- Re4S2SeTe5 [Pm]: GGA-PBE (remark: doubtful: it includes the strain energy of another functional's geometry) enthalpy of formation -0.03 eV per atom
- PtNi5 [P2/m]: MACE-MPA-0 (machine-learned potential) enthalpy of formation -0.02 eV per atom